{"formula": "orthorhombic K3 La1 O3", "sg": "Imma", "xc": "DFT (r2SCAN)", "volume [Å³/atom]": 22.1}